Calculated properties

[PBEsol] PdCu2Li2 (R-3m), on the lattice of PdCu2Zn2: density of states within about 0.2 eV of the Fermi energy = 0.266 states/eV per atom